tetragonal HfNi$_{2}$Si$_{2}$ (space group I4/mmm) / PBEsol+SOC / highest phonon energy ħω_max: 64 meV
rhombohedral Sc$_{8}$N$_{5}$ (space group R$\bar{3}$m) / r2SCAN / highest phonon energy ħω_max: 73 meV
Y3GaN (space group Pm-3m) / r2SCAN / highest phonon energy ħω_max: 59 meV
tetragonal Y$_{6}$In$_{3}$O$_{2}$ (space group I4/mmm) / r2SCAN / highest phonon energy ħω_max: 47 meV
cubic Hf$_{4}$BN$_{3}$ (space group Pm$\bar{3}$m) / r2SCAN / highest phonon energy ħω_max: 86 meV
tetragonal ZrNiBC (space group P4/nmm) / r2SCAN / highest phonon energy ħω_max: 130 meV
L21 Cu$_{2}$HfAl / r2SCAN / highest phonon energy ħω_max: 36 meV
chalcopyrite ZnSiAs2 (space group I-42d), holes / PBEsol on HSE06 bands+SOC / highest phonon energy ħω_max: 51 meV
hexagonal Hf$_{6}$NiGa$_{2}$ (space group P$\bar{6}$2m) / PBEsol+SOC / highest phonon energy ħω_max: 28 meV
hexagonal WRu$_{3}$ (space group P6$_{3}$/mmc) / r2SCAN / highest phonon energy ħω_max: 33 meV
tetragonal Zr$_{2}$Cd (space group I4/mmm) / r2SCAN / highest phonon energy ħω_max: 27 meV
orthorhombic SmGaSb$_{2}$ (space group C222$_{1}$) / r2SCAN / highest phonon energy ħω_max: 28 meV
Hf5Ge3 (space group P63/mcm) / PBEsol+SOC / highest phonon energy ħω_max: 32 meV
monoclinic Ca$_{5}$Pd$_{2}$ (space group C2/c) / r2SCAN / highest phonon energy ħω_max: 26 meV
CrB-type ScSi / r2SCAN / highest phonon energy ħω_max: 49 meV
C15 LaPt$_{2}$ (space group Fd$\bar{3}$m) / PBEsol+SOC / highest phonon energy ħω_max: 26 meV